Simulation summary

Calculations on the reaction O-H* + SiH2(NEt2)2 → O-SiH2(NEt2)* + HNEt2 (first ligand exchange) on hydroxylated w-ZnO(10$\bar{1}$0) (3.0 terminal OH, 3.0 bridging OH and 3.0 H$_{2}$O per nm²) (1.34 nm² cell) with RPBE//r2SCAN+rVV10 (remark: r2SCAN+rVV10 missed its lab check on barriers; a higher saddle may lie on the way; a lower path may exist; crowded by its periodic images; the by-product is still bonded) yield a back-reaction barrier (largest minimum-to-saddle climb) of 0.22 eV.
Calculations on the Si adatom on Si-terminated C11b MoSi2(112) (top atoms shifted to the lowest form found in the cut's own cell) with DFT (r2SCAN) (remark: this method missed its lab check on pure metals' adatoms; a lower path may exist; may depend on the cell's size; this form of the face wouldn't be stable in equilibrium) yield a migration energy E$_{m}$ for motion along [11$\bar{1}$] of 0.79 eV.